Task: estimate the HSE06 result for a neutral Se vacancy (site 1 of 4) in a sheet of Hf3TaSe8 (36-atom cell) (remark: doubtful).
Answer: work function 4.77 eV